At the r2SCAN+rVV10 level, one CO2 molecule in hydrogenated amorphous carbon (a-C:H) with 36% H (modelled as C96H54) (at one cell's lowest site, centred 2.44 Å from the nearest atom of the undisturbed glass, closest contact O to H 2.48 Å, at rest) (remark: the glass is a bond-switching model; for the intact gas, which may also react with the glass) shows an ω_harm of the guest (highest mode, fixed host) of 2400 1/cm, a 2nd highest harmonic normal-mode frequency of the gas species with the glass network fixed of 1350 1/cm, a 3rd highest harmonic frequency of the guest (host atoms fixed) of 630 1/cm, a 4th highest guest harmonic frequency in the frozen-host approximation of 620 1/cm, a 5th highest guest harmonic frequency in the frozen-host approximation of 100 1/cm and a 6th highest guest harmonic frequency in the frozen-host approximation of 100 1/cm.

At the r2SCAN+rVV10 level, one Kr atom in hydrogenated amorphous silicon nitride (SiN:H) with 20% H (modelled as Si44N62H26) (at one cell's bottleneck, in a ring of 7 Si and 7 N atoms, centred 1.71 Å from the nearest atom of the undisturbed glass, closest contact Kr to H 2.42 Å, at the transition state) (remark: the glass is a bond-switching model; bonds of the glass change) shows an ω_harm of the guest (highest mode, fixed host) of 240 1/cm and a 2nd highest harmonic normal-mode frequency of the gas species with the glass network fixed of 170 1/cm.

At the r2SCAN+rVV10 level, one H2O molecule in amorphous SiO₂ with one OH group per six Si atoms (Si₃₆O₇₅H₆ model) (guest at the saddle point in one glass model's migration bottleneck, inside a ring with 7 Si and 7 O members, centred 1.8 Å from the nearest atom before gas insertion, tightest contact H to O 1.76 Å) (remark: the glass is a bond-switching model; a lower path may be missing) shows an ω_harm of the guest (highest mode, fixed host) of 3610 1/cm, a 2nd highest harmonic normal-mode frequency of the gas species with the glass network fixed of 3450 1/cm, a 3rd highest harmonic frequency of the guest (host atoms fixed) of 1610 1/cm, a 4th highest guest harmonic frequency in the frozen-host approximation of 820 1/cm, a 5th highest guest harmonic frequency in the frozen-host approximation of 600 1/cm and a 6th highest guest harmonic frequency in the frozen-host approximation of 530 1/cm.

According to r2SCAN+rVV10, one N2 molecule in hydrogenated amorphous SiCN with 39 atomic percent hydrogen (simulated as Si₃₆N₂₂C₂₈H₅₄) (at one cell's bottleneck, in a ring of 13 Si, 10 C and 3 N atoms, centred 1.78 Å from the nearest atom of the undisturbed glass, closest contact N to H 2.28 Å, at the transition state) (remark: the glass is a bond-switching model) has an ω_harm of the guest (highest mode, fixed host) of 2490 1/cm, a 2nd highest harmonic normal-mode frequency of the gas species with the glass network fixed of 210 1/cm, a 3rd highest harmonic frequency of the guest (host atoms fixed) of 190 1/cm, a 4th highest guest harmonic frequency in the frozen-host approximation of 150 1/cm and a 5th highest guest harmonic frequency in the frozen-host approximation of 130 1/cm.

According to r2SCAN+rVV10, one N2 molecule in a-SiBCN (8 at.% H, Si₂₈B₂₄N₅₄C₈H₁₀ supercell) (most favorable site in one cell, center to nearest glass atom 2.71 Å before insertion, shortest contact after insertion 2.45 Å for N–H, no thermal motion) (remark: the glass is a bond-switching model; for the intact gas, which may also react with the glass) has an ω_harm of the guest (highest mode, fixed host) of 2460 1/cm, a 2nd highest harmonic normal-mode frequency of the gas species with the glass network fixed of 190 1/cm, a 3rd highest harmonic frequency of the guest (host atoms fixed) of 170 1/cm, a 4th highest guest harmonic frequency in the frozen-host approximation of 120 1/cm, a 5th highest guest harmonic frequency in the frozen-host approximation of 90 1/cm and a 6th highest guest harmonic frequency in the frozen-host approximation of 60 1/cm.

At the r2SCAN+rVV10 level, one Ar atom in amorphous SiOₓ with x = 1.75 (modelled as Si40O70) (at one cell's bottleneck, in a ring of 7 Si and 6 O atoms, centred 2.44 Å from the nearest atom of the undisturbed glass, closest contact Ar to O 2.71 Å, at the transition state) (remark: the glass is a bond-switching model) shows an ω_harm of the guest (highest mode, fixed host) of 230 1/cm and a 2nd highest harmonic normal-mode frequency of the gas species with the glass network fixed of 160 1/cm.

According to r2SCAN+rVV10, one HCl molecule in amorphous silicon oxycarbide with 9% C and no H (modelled as Si42C10O64) (at one cell's bottleneck, in a ring of 8 Si, 2 C and 6 O atoms, centred 1.79 Å from the nearest atom of the undisturbed glass, closest contact H to O 1.58 Å, at the transition state) (remark: the glass is a bond-switching model; for the intact gas, which may also react with the glass) has an ω_harm of the guest (highest mode, fixed host) of 2200 1/cm, a 2nd highest harmonic normal-mode frequency of the gas species with the glass network fixed of 970 1/cm, a 3rd highest harmonic frequency of the guest (host atoms fixed) of 640 1/cm, a 4th highest guest harmonic frequency in the frozen-host approximation of 400 1/cm and a 5th highest guest harmonic frequency in the frozen-host approximation of 260 1/cm.

According to r2SCAN+rVV10, one Ne atom in carbon-doped oxide (SiCOH) with two CH3 for every three Si (amorphous Si₂₇C₁₈O₄₅H₅₄ model) (most favorable site in one cell, center to nearest glass atom 2.25 Å before insertion, shortest contact after insertion 2.54 Å for Ne–H, no thermal motion) (remark: the glass is a bond-switching model) has an ω_harm of the guest (highest mode, fixed host) of 80 1/cm, a 2nd highest harmonic normal-mode frequency of the gas species with the glass network fixed of 60 1/cm and a 3rd highest harmonic frequency of the guest (host atoms fixed) of 50 1/cm.

According to r2SCAN+rVV10, one CO molecule in a-SiO₂ (normal density, bond-switching model) (most favorable site in one cell, center to nearest glass atom 3.26 Å before insertion, shortest contact after insertion 3.13 Å for C–O, no thermal motion) (remark: the glass is a bond-switching model) has an ω_harm of the guest (highest mode, fixed host) of 2180 1/cm, a 2nd highest harmonic normal-mode frequency of the gas species with the glass network fixed of 150 1/cm, a 3rd highest harmonic frequency of the guest (host atoms fixed) of 100 1/cm, a 4th highest guest harmonic frequency in the frozen-host approximation of 80 1/cm and a 5th highest guest harmonic frequency in the frozen-host approximation of 60 1/cm.

According to r2SCAN+rVV10, one Ar atom in amorphous SiOCN with 11% H (modelled as Si40O40N18C10H14) (at one cell's lowest site, centred 2.87 Å from the nearest atom of the undisturbed glass, closest contact Ar to H 2.86 Å, at rest) (remark: the glass is a bond-switching model) has an ω_harm of the guest (highest mode, fixed host) of 80 1/cm, a 2nd highest harmonic normal-mode frequency of the gas species with the glass network fixed of 50 1/cm and a 3rd highest harmonic frequency of the guest (host atoms fixed) of 30 1/cm.

According to r2SCAN+rVV10, one H2O molecule in organosilicate glass (SiCOH) with one methyl group to three Si (modelled as Si30C10O55H30) (at one cell's bottleneck, in a ring of 10 Si and 10 O atoms, centred 2.58 Å from the nearest atom of the undisturbed glass, closest contact H to O 1.86 Å, at the transition state) (remark: the glass is a bond-switching model) has an ω_harm of the guest (highest mode, fixed host) of 3840 1/cm, a 2nd highest harmonic normal-mode frequency of the gas species with the glass network fixed of 3760 1/cm, a 3rd highest harmonic frequency of the guest (host atoms fixed) of 1570 1/cm, a 4th highest guest harmonic frequency in the frozen-host approximation of 530 1/cm, a 5th highest guest harmonic frequency in the frozen-host approximation of 460 1/cm and a 6th highest guest harmonic frequency in the frozen-host approximation of 380 1/cm.

According to r2SCAN+rVV10, one CH4 molecule in amorphous hydrogenated silicon carbide (a-SiC:H) containing 42 at.% hydrogen (Si₄₀C₄₄H₆₀ model) (at one cell's bottleneck, in a ring of 10 Si and 10 C atoms, centred 1.29 Å from the nearest atom of the undisturbed glass, closest contact H to H 1.69 Å, at the transition state) (remark: the glass is a bond-switching model) has a 13th highest guest harmonic frequency in the frozen-host approximation of 370 1/cm and a 14th highest guest harmonic frequency in the frozen-host approximation of 290 1/cm.

According to r2SCAN+rVV10, one H2O molecule in low-k organosilicate glass (SiCOH) with a 1:1 CH3:Si ratio (Si₂₂C₂₂O₃₃H₆₆ supercell) (most favorable site in one cell, center to nearest glass atom 1.33 Å before insertion, shortest contact after insertion 1.87 Å for H–O, no thermal motion) (remark: the glass is a bond-switching model) has a 7th highest guest harmonic frequency in the frozen-host approximation of 180 1/cm, a 8th highest guest harmonic frequency in the frozen-host approximation of 110 1/cm and a 9th highest guest harmonic frequency in the frozen-host approximation of 80 1/cm.

At the r2SCAN+rVV10 level, one Kr atom in amorphous Si₂N₂O network (at one cell's bottleneck, in a ring of 6 Si, 5 N and 1 O atoms, centred 1.81 Å from the nearest atom of the undisturbed glass, closest contact Kr to N 2.46 Å, at the transition state) (remark: a learned potential made the glass) shows an ω_harm of the guest (highest mode, fixed host) of 280 1/cm and a 2nd highest harmonic normal-mode frequency of the gas species with the glass network fixed of 180 1/cm.

At the r2SCAN+rVV10 level, one Ne atom in H₁₂Si₁₀₈ model of a-Si:H with 10% H (most favorable site in one cell, center to nearest glass atom 2.47 Å before insertion, shortest contact after insertion 2.41 Å for Ne–H, no thermal motion) (remark: a learned potential made the glass; bonds of the glass change) shows an ω_harm of the guest (highest mode, fixed host) of 100 1/cm, a 2nd highest harmonic normal-mode frequency of the gas species with the glass network fixed of 70 1/cm and a 3rd highest harmonic frequency of the guest (host atoms fixed) of 40 1/cm.

At the r2SCAN+rVV10 level, one H2O molecule in hydrogenated amorphous SiCN with 21 atomic percent hydrogen (simulated as Si₄₆N₃₂C₂₆H₂₈) (transition state at the bottleneck of one cell, ring of 11 Si, 5 C and 6 N atoms, centered 1.71 Å from the nearest atom of the unperturbed glass, shortest contact H–H 1.60 Å) (remark: the glass is a bond-switching model; for the intact gas, which may also react with the glass) shows an ω_harm of the guest (highest mode, fixed host) of 3700 1/cm, a 2nd highest harmonic normal-mode frequency of the gas species with the glass network fixed of 3370 1/cm, a 3rd highest harmonic frequency of the guest (host atoms fixed) of 1620 1/cm, a 4th highest guest harmonic frequency in the frozen-host approximation of 700 1/cm, a 5th highest guest harmonic frequency in the frozen-host approximation of 510 1/cm and a 6th highest guest harmonic frequency in the frozen-host approximation of 360 1/cm.

At the r2SCAN+rVV10 level, one triplet O2 molecule in amorphous Al₂SiO₅ network (at one cell's bottleneck, in a ring of 2 Al, 3 Si and 5 O atoms, centred 1.64 Å from the nearest atom of the undisturbed glass, closest contact O to Al 2.01 Å, at the transition state) (remark: a learned potential made the glass; the search can miss sites where the gas takes an electron or reacts) shows an ω_harm of the guest (highest mode, fixed host) of 1370 1/cm, a 2nd highest harmonic normal-mode frequency of the gas species with the glass network fixed of 390 1/cm, a 3rd highest harmonic frequency of the guest (host atoms fixed) of 340 1/cm, a 4th highest guest harmonic frequency in the frozen-host approximation of 290 1/cm and a 5th highest guest harmonic frequency in the frozen-host approximation of 280 1/cm.

At the r2SCAN+rVV10 level, one N2 molecule in amorphous ZrO2 (at one cell's lowest site, centred 2.21 Å from the nearest atom of the undisturbed glass, closest contact N to O 2.24 Å, at rest) (remark: a learned potential made the glass; for the intact gas, which may also react with the glass) shows an ω_harm of the guest (highest mode, fixed host) of 2430 1/cm, a 2nd highest harmonic normal-mode frequency of the gas species with the glass network fixed of 400 1/cm, a 3rd highest harmonic frequency of the guest (host atoms fixed) of 340 1/cm, a 4th highest guest harmonic frequency in the frozen-host approximation of 260 1/cm, a 5th highest guest harmonic frequency in the frozen-host approximation of 220 1/cm and a 6th highest guest harmonic frequency in the frozen-host approximation of 130 1/cm.

According to r2SCAN+rVV10, one Kr atom in phosphosilicate glass (PSG) with P:Si = 1:8 (Si₃₂P₄O₇₄ model) (guest at the saddle point in one glass model's migration bottleneck, inside a ring with 9 Si and 9 O members, centred 1.37 Å from the nearest atom before gas insertion, tightest contact Kr to O 2.73 Å) (remark: the glass is a bond-switching model) has an ω_harm of the guest (highest mode, fixed host) of 160 1/cm and a 2nd highest harmonic normal-mode frequency of the gas species with the glass network fixed of 110 1/cm.

At the r2SCAN+rVV10 level, one triplet O2 molecule in amorphous Si4O5N2 (at one cell's bottleneck, in a ring of 8 Si, 3 N and 5 O atoms, centred 1.96 Å from the nearest atom of the undisturbed glass, closest contact O to O 2.42 Å, at the transition state) (remark: a learned potential made the glass; the search can miss sites where the gas takes an electron or reacts) shows an ω_harm of the guest (highest mode, fixed host) of 1620 1/cm, a 2nd highest harmonic normal-mode frequency of the gas species with the glass network fixed of 290 1/cm, a 3rd highest harmonic frequency of the guest (host atoms fixed) of 270 1/cm, a 4th highest guest harmonic frequency in the frozen-host approximation of 170 1/cm and a 5th highest guest harmonic frequency in the frozen-host approximation of 80 1/cm.

At the r2SCAN+rVV10 level, one H2O molecule in amorphous AlN network (most favorable site in one cell, center to nearest glass atom 2.11 Å before insertion, shortest contact after insertion 1.39 Å for H–N, no thermal motion) (remark: a learned potential made the glass; for the intact gas, which may also react with the glass) shows an ω_harm of the guest (highest mode, fixed host) of 2740 1/cm, a 2nd highest harmonic normal-mode frequency of the gas species with the glass network fixed of 1940 1/cm, a 3rd highest harmonic frequency of the guest (host atoms fixed) of 1520 1/cm, a 4th highest guest harmonic frequency in the frozen-host approximation of 1130 1/cm, a 5th highest guest harmonic frequency in the frozen-host approximation of 1040 1/cm and a 6th highest guest harmonic frequency in the frozen-host approximation of 770 1/cm.

At the r2SCAN+rVV10 level, one H2O molecule in amorphous TiO₂ network (guest at the saddle point in one glass model's migration bottleneck, inside a ring with 5 Ti and 5 O members, centred 1.6 Å from the nearest atom before gas insertion, tightest contact H to O 1.48 Å) (remark: a learned potential made the glass; bonds of the glass change; for the intact gas, which may also react with the glass; a lower path may be missing) shows a 7th highest guest harmonic frequency in the frozen-host approximation of 560 1/cm and a 8th highest guest harmonic frequency in the frozen-host approximation of 370 1/cm.

According to r2SCAN+rVV10, one H2 molecule in amorphous HfO₂ network (most favorable site in one cell, center to nearest glass atom 2.1 Å before insertion, shortest contact after insertion 1.97 Å for H–O, no thermal motion) (remark: a learned potential made the glass; for the intact gas, which may also react with the glass) has an ω_harm of the guest (highest mode, fixed host) of 4210 1/cm, a 2nd highest harmonic normal-mode frequency of the gas species with the glass network fixed of 960 1/cm, a 3rd highest harmonic frequency of the guest (host atoms fixed) of 700 1/cm, a 4th highest guest harmonic frequency in the frozen-host approximation of 580 1/cm, a 5th highest guest harmonic frequency in the frozen-host approximation of 380 1/cm and a 6th highest guest harmonic frequency in the frozen-host approximation of 250 1/cm.

At the r2SCAN+rVV10 level, one H2 molecule in amorphous InGaZnO₄ network (transition-state geometry, one cell's bottleneck, ring composition 2 Ga, 1 In, 2 Zn, 5 O, center 1.55 Å from the nearest unperturbed host atom, shortest guest–host distance 1.86 Å (H–O)) (remark: a learned potential made the glass; bonds of the glass change; for the intact gas, which may also react with the glass) shows an ω_harm of the guest (highest mode, fixed host) of 4060 1/cm, a 2nd highest harmonic normal-mode frequency of the gas species with the glass network fixed of 1080 1/cm, a 3rd highest harmonic frequency of the guest (host atoms fixed) of 870 1/cm, a 4th highest guest harmonic frequency in the frozen-host approximation of 750 1/cm and a 5th highest guest harmonic frequency in the frozen-host approximation of 440 1/cm.